O2 molecule at an interstitial site in amorphous InGaZnO with an In:Ga:Zn ratio of 1:1:4, adjacent to a void, where the 0 charge state is a spin-triplet O2 molecule with one O coordinated to Zn at 2.44 Å and the other to no cation by DFT (r2SCAN) (remark: a learned potential made the glass; not checked against measurements, and a related check on crystals missed; one site in one model) → correlation energy U 0.64 eV